DFT results

bare Mo(110) versus AlN(0001), with NH2 on three in four of the top Al atoms and NH3 on the rest, initial uptake of MoOF4 with no inhibitor, precursor at 10 Pa by transition-state theory on rev-vdW-DF2//r²SCAN+rVV10 (no better than guessing on published processes) (remark: this method missed its lab check on sticking probabilities; first steps on ideal surfaces, not a film's selectivity; this approach missed its lab check on selectivity; uptake on AlN may be too low; uptake on Mo(110) may be too high) => log10 of the uptake rate on Mo(110) over that on AlN (250 °C) 3.0, log10 of the uptake rate on Mo(110) over that on AlN (400 °C) 3.1, log10 of the uptake rate on Mo(110) over that on AlN (550 °C) 3.2